We ran r2SCAN meta-GGA on Sr9Cd4Bi9 in Pbam ((010) in-plane biaxial strain of -1%) and found that its first-shell Cd bond distance (max.) is 3.767 Å and its strain component in the direction normal to (010) is 0.799 %.

We ran HSE06 hybrid DFT on AgCdGaTe2Se in Cc ((100) in-plane biaxial strain of +1.5%) and found that its first-shell Cd bond distance (max.) is 2.911 Å and its strain component in the direction normal to (100) is -1.145 %.

We ran r2SCAN meta-GGA on Cd4ZnSTeSe3 in C2 (ε_[010] = +2.4%, uniaxial) and found that its first-shell Cd bond distance (max.) is 2.800 Å and its mean ε_trans is -0.976 %.

When Ag2CdSiS2Se2 in C2 (ε_[010] = -0.8%, uniaxial) is calculated with HSE06 hybrid DFT, the first-shell Cd bond distance (max.) is 2.670 Å and the mean ε_trans is 0.329 %.

We ran HSE06 hybrid DFT on Cd2SnSe3S in Cm (+3.6% uniaxial strain along [001]) and found that its first-shell Cd bond distance (max.) is 2.677 Å and its mean ε_trans is -1.046 %.